Computed values

With r2SCAN, we obtain for sodium at an interstitial site (Na_{i}) in quartz (silica) (P3_221) (ground-state configuration along the migration path) (remark: not checked against measurements) a lowest eigenvalue of the elastic dipole tensor in charge state +1, with the Fermi level at the VBM (positive for lattice expansion) of 0.9 eV, a P2 (principal elastic dipole components ordered P1 ≤ P2 ≤ P3, positive = expansive), q = +1, EF = E_VBM of 1.5 eV and a P_max(q = +1, EF = E_VBM), largest eigenvalue of the elastic dipole tensor (positive = expansion) of 7.3 eV.
Calculations on N on C's site in rock-salt TaC (Fm-3m) with PBEsol (remark: not checked against measurements) yield a formation energy relative to the unstrained crystal at -1.5% hydrostatic volume strain of -21 meV, a formation energy relative to the unstrained crystal at +1.5% hydrostatic volume strain of 18 meV, a ΔEf at -2% biaxial strain in the (001) plane of -57 meV, a ΔEf at +2% biaxial strain in the (001) plane of 29 meV, a ΔE^f (σ ∥ [100], ε = -1%) of -9 meV and a ΔE^f (σ ∥ [100], ε = +1%) of 8 meV.
With HSE06, we obtain for B-doped tetragonal (P42/nmc) ZrO2 with B on 6.25% of cation sites and compensating vacancies on 1.56% of O sites (cell and ions relaxed to zero stress, single Zr30B2O63 SQS cell) (remark: not checked against measurements; the tetragonal cell is distorted, and is tetragonal only on average) a theoretical E_gap (counting any defect levels) of 5.38 eV.
With r²SCAN+rVV10, we obtain for wurtzite Al0.67Sc0.33N doped with 2.08% Y on the cation sites (zero external stress, single Al31Sc16YN48 SQS cell, lowest-lying free (unconstrained) switching path found, 48-f.u. cell) (remark: not checked against measurements) an activation barrier for ferroelectric switching of 64.6 meV per formula unit.
Calculations on a surface In atom (bonded to 4 O, and to Cl of the adsorbate; 1.1 Å below the adsorbate-free surface's top heavy atom) beside intact adsorbed Si2Cl6 on pristine am-InGaZnO4 surface (surface concentration Γ = 0.86 nm⁻²) with HSE06 ΔSCF on r²SCAN+rVV10 geometries (remark: its lab check passed, but had no case like this; one small patch, and a learned potential made the glass; at best metastable, as a reacted form is lower) yield an EB(In 3d5/2) − EB(substrate In 3d5/2) of 0.48 eV.
With r²SCAN ΔSCF, we obtain for an O atom (neighbours Zn at 1.90 Å (which has 3 O), Ga at 1.93 Å (4 O), Zn at 1.95 Å (4 O), Zn at 2.21 Å (4 O); 2.63 Å from the defect) at an O vacancy holding one H (charge +1; as H on metal; the missing O was bonded to 1 Ga and 3 Zn; nearest metals Ga at 1.7 Å, Zn at 2.1 Å, Zn at 2.4 Å, Zn at 2.8 Å and Zn at 3.3 Å) in amorphous oxide with a metal composition of In:Ga:Zn = 1:3:6 (remark: not checked against measurements; a learned potential made the glass; without the cell's charged background, about 0.2 eV higher per unit of positive charge) a XPS chemical shift ΔEb of the O 1s level relative to its mean in the defect-free film of 0.28 eV.
Calculations on the band of the Ge-H stretch of GeH bonded to three Ge (2 modes per cell) at the reacting site after the step Ge-H* + MoO2Cl2 → Ge-MoO2Cl* + HCl on Ge(100)-(2×1)-H phase with all dimers doubly occupied as H–Ge–Ge–H (lateral cell size 1.3 nm²) with r²SCAN+rVV10 (remark: not checked against measurements; this method's intensities are noisy on Si and Ge, and weak ones by twofold or more; the product may have lower forms) yield an integrated IR absorption intensity per cell, polarised along the surface normal of 27 km/mol.
Calculations on a (111) superlattice composed of the perovskites SrTiO3 and SrZrO3 (2 and 2 cation planes in turn, stress-free, space group Pc, pseudocubic axes a ≤ b ≤ c, single domain at 0 K and fixed strain) with r²SCAN+rVV10 with PBEsol's Born charges and ε∞ (remark: this method missed its lab check; omits the quantum motion that keeps real SrTiO3 non-polar) yield a lowest principal static k-value of 76.6, a median eigenvalue of the static permittivity tensor εs of 129 and a static relative permittivity εr (maximum principal value) of 166.
Calculations on Tl on In's site at the intrinsic stacking fault on (111) in InSb (F-43m) (charge 0) with r²SCAN (VASP) (remark: not checked against measurements) yield a segregation energy at the site closest to the fault plane (negative = bound) of 0.001 eV and a segregation energy at the lowest-energy site near the fault (negative = bound) of -0.004 eV.
Calculations on B on Si's site in HfSiO4 (I41/amd) (in its lowest form at each charge) with DD-r²SCAN (remark: not checked against measurements) yield a ΔV_rel (q = -1, EF = EV) of -6.2 Å^3, a relaxation volume in charge state -1 with the Fermi level at the conduction band minimum of -10.1 Å^3, a gradient of formation energy against tensile biaxial strain, (001) plane, charge -1, p-type limit (EF at VBM) of 88 meV/% and a slope of defect formation energy vs. tensile strain, uniaxial stress along [100], charge -1, Fermi level at the valence band edge of 42 meV/%.
With RPBE at r²SCAN's lattice, we obtain for an oxygen vacancy complexed with hydrogen at an interstitial site (V_{O}–H_{i}) in θ-alumina (charge -1, at a 3-fold site of O, Cs symmetry, local vibrational mode: the 2nd highest of 3) a wave number within the harmonic approximation of 1681 cm^-1.
With RPBE, we obtain for the Σ93 (825)[11-2] symmetric tilt grain boundary in fcc Rh (remark: not checked against measurements) a W_sep of 3.05 J/m^2.
Calculations on the aqueous oxidation of the Ge-Si bond of GeH-Si at a corner of a ten-atom cage cut from silicon and capped with H, as on a (111) face, with Si elsewhere (a cluster model of SiGe) by peracetic acid (with 3 extra water molecules treated explicitly, 1 mol L⁻¹ etchant, oxidation via a multistep mechanism) with r²SCAN-D4/SMD//B3LYP-D4 (remark: this method missed its lab check; the change with temperature is unreliable; ωB97M-V's barriers for Ge and SiGe are far above those from measured etch rates) yield a log10 k (Eyring, per bond, k in s⁻¹, 80 °C, 1 M etchant) of -1.1.
Calculations on an indium substitutional on aluminum (In_{Al}) in magnesium aluminate spinel (Fd-3m) with DD-RSH-CAM (remark: this charge state isn't settled) yield a minimum In–O interatomic distance in charge state +2 of 2.02 angstrom, a Δr(In) from the lattice site, q = +2 of 0.18 angstrom, a minimum In–O interatomic distance in charge state +1 of 2.05 angstrom, a Δr(In) from the lattice site, q = +1 of 0.11 angstrom, a minimum In–O interatomic distance in charge state 0 of 2.10 angstrom and a Δr(In) from the lattice site, q = 0 of 0.00 angstrom.
Calculations on oxygen interstitial defect in amorphous In-Ga-Zn oxide of metal composition In:Ga:Zn = 10:1:1 (at a site where it rests at charge 0 as a peroxide ion, with O bonded to In at 2.13 Å, In at 2.20 Å, and O bonded to In at 2.14 Å, In at 2.29 Å, In at 2.47 Å, Fermi level at the conduction band minimum, against ½O2) with r2SCAN (remark: a learned potential made the glass; not checked against measurements, and a related check on crystals missed; one site in one model) yield an energy required to form the defect in charge state 0 of 0.93 eV and an energy required to form the defect in charge state -2 of -0.43 eV.
Calculations on a Janus H-MoSTe monolayer (S-Mo-Te, Te facing up) on a single MoSe2 layer in AbA BaB registry (sites labeled bottom to top, uppercase for anions and lowercase for cations, strained to the same lattice parameter) with LDA (remark: not checked against measurements) yield a VB edge position relative to E_vac on the upper side of -3.894 eV and an E_CBM − E_vac (top side) of -3.552 eV.
With RPBE at r²SCAN's lattice, we obtain for a magnesium substitutional on silicon complexed with hydrogen at an interstitial site (Mg_{Si}–H_{i}) in beta-silicon nitride (P6_3/m) (C1-symmetric defect with net charge -1) (remark: further local modes may be missing) a length of the defect's H-N bond of 1.052 angstrom and a H...N separation between the hydrogen of the defect and the closest acceptor it points towards of 1.724 angstrom.
With r²SCAN+rVV10, we obtain for N adsorbed on clean Cu(111), coverage 9.1 nm⁻² (lateral cell area of 0.66 nm²) (remark: a rebuilt layer, which a real surface needn't reach; this method missed its lab check on level shifts) a work function Φ of 5.01 eV and a work function shift with respect to the unmodified surface of 0.06 eV.
With PBEsol, we obtain for wurtzite Ga0.75Sc0.25N doped with 8.33% In on the cation sites (cell and ions relaxed to zero stress, single Ga32Sc12In4N48 SQS cell) (remark: not checked against measurements) an electromechanical coupling factor kt² of 7.0 %.
With r²SCAN+rVV10, we obtain for SiH2Cl2 adsorption on fluorinated bixbyite In2O3(111), bridging F coverage 3.4 nm⁻² (molecular adsorption, coverage 0.56 nm⁻²) (remark: not checked against measurements; partly dissociated, with a bond stretched by over 18%; at best metastable, as a reacted form is lower in r2SCAN+rVV10; a bond of the surface opens) an adsorption energy (negative if bound) of -1.50 eV.
Calculations on lithium at an interstitial site (Li_{i}) in 3C-silicon carbide (charge state +1, free-carrier scattering neglected) with PBEsol (partly with r²SCAN force constants) + T-matrix and Boltzmann transport (remark: the same calculation in r2SCAN missed its lab check on dopants that give free carriers; the defect's scattering is probably a little low; may not be converged in the phonon mesh) yield a κ_lat(300 K) at a defect concentration of 1×10¹⁷ cm⁻³ of 483 W/m-K, a kL (300 K, defect conc. 1e18 cm⁻³) of 481 W/m-K, a 300 K lattice thermal conductivity at a defect density of 1E19 cm-3 of 463 W/m-K, a phonon thermal conductivity at 300 K and a defect density of 1 × 10²⁰ cm⁻³ of 369 W/m-K and a κ_lat(300 K) at a defect concentration of 1×10²¹ cm⁻³ of 210 W/m-K.
Calculations on an In atom (bonded to 6 O at 2.14 to 2.27 Å) in amorphous oxide with a metal composition of In:Ga:Zn = 2:1:1 (non-defective cell, melt-quench realization 6) with HSE06 on r²SCAN geometries (remark: such values missed their lab check, which had only other elements; a learned potential made the glass) yield an indium-115 quadrupolar coupling C_Q of 103 MHz.
With r²SCAN+rVV10//rev-vdW-DF2, we obtain for the reaction CH3C(C)CHC(C)CH3* → CH3C(C)CH* + CH3CC* on Ru(0001) precovered with 2.0 CN per nm² (1.02 nm² cell) (remark: the same calculation in rev-vdW-DF2 missed its lab check on clean surfaces' barriers) an energy barrier for the surface reaction from the adsorbed initial state of 1.52 eV, a reverse activation barrier from the separately adsorbed products of 1.04 eV and a coverage-induced shift of the transition-state energy from its clean-surface value, both relative to the gas phase of 0.06 eV.
Calculations on the gas-phase dissociative electron attachment e⁻ + AlFBr2 → AlBr2 + F⁻ with CCSD(T)//ωB97X-D3(BJ) (remark: not checked against measurements) yield an Eth (thermochemical, 0 K) of 3.26 eV.